{"compound": "TaNb4Mo5 intermetallic", "space_group": "No. 123", "system": "(100)-oriented surface, outermost layer 5 Mo, subsurface TaNb4", "method": "r2SCAN meta-GGA", "work function [eV]": 3.8}
{"compound": "ZrCu4Ag", "space_group": "F-43m", "system": "(111) surface, ending in Zr over Cu", "method": "r2SCAN meta-GGA", "work function [eV]": 3.9}
{"compound": "Cu12Sb3AsS16(100) surface", "space_group": "No. 38", "system": "outermost layer S, subsurface 2 Cu, S, CuSbS2 and Cu2S2", "method": "r2SCAN meta-GGA", "work function [eV]": 5.6}
{"compound": "Sc2PdAg", "space_group": "P4/mmm", "system": "(100) surface, ending in half a plane of Sc over PdAg", "method": "r2SCAN meta-GGA", "work function [eV]": 3.1}
{"compound": "Co2P-type MnFeP(101) surface", "system": "outermost layer MnP, subsurface Mn", "method": "r2SCAN meta-GGA", "work function [eV]": 4.2}
{"compound": "SrLa3Te4 (strontium lanthanum telluride)", "space_group": "No. 65", "system": "(110)-oriented surface, outermost layer SrLa, subsurface 2 Te", "method": "r2SCAN+rVV10", "work function [eV]": 3.3}
{"compound": "B20 PtAl(110) surface", "system": "outermost layer Al, subsurface PtAl", "method": "r2SCAN meta-GGA", "work function [eV]": 4.7}
{"compound": "TiNb3S6 (titanium niobium sulfide)", "space_group": "No. 182", "system": "(10-11)-oriented surface, outermost layer S, subsurface Nb, S, S, Nb, S and Ti", "method": "r2SCAN meta-GGA", "work function [eV]": 4.2}
{"compound": "BaAuP (barium gold phosphide)", "space_group": "No. 194", "system": "(10-12)-oriented surface, outermost layer AuP, subsurface 2 Ba", "method": "r2SCAN+rVV10", "work function [eV]": 2.9}
{"compound": "alpha-BaAl2Ge2(101) surface", "system": "outermost layer Ge, subsurface Al and Ge", "method": "r2SCAN meta-GGA", "work function [eV]": 4.1}
{"compound": "YPd2Sn intermetallic", "space_group": "No. 225", "system": "(100)-oriented surface, outermost layer YSn, subsurface 2 Pd", "method": "r2SCAN meta-GGA", "work function [eV]": 3.3}
{"compound": "Au2InSn intermetallic", "space_group": "No. 59", "system": "(010)-oriented surface, outermost layer InSn, subsurface 2 Au", "method": "r2SCAN meta-GGA", "work function [eV]": 4.0}
{"compound": "Lu2Cr2C3 (lutetium chromium carbide)", "space_group": "No. 12", "system": "(20-1)-oriented surface, outermost layer Lu, subsurface C", "method": "r2SCAN meta-GGA", "work function [eV]": 3.4}
{"compound": "Pd5ZnSe", "space_group": "P4/mmm", "system": "(101) surface, ending in Pd over Pd and ZnSe", "method": "r2SCAN meta-GGA", "work function [eV]": 4.7}
{"compound": "Ni2Si (nickel silicide)", "space_group": "No. 189", "system": "(11-20)-oriented surface, outermost layer 2 Ni, subsurface Ni", "expt.": "Ni2Si (Pnma): work function 4.94 eV", "method": "r2SCAN meta-GGA", "work function [eV]": 4.9}
{"compound": "CaCuIn2 intermetallic", "space_group": "No. 63", "system": "(001)-oriented surface, outermost layer In, subsurface CaCu", "method": "r2SCAN meta-GGA", "work function [eV]": 4.3}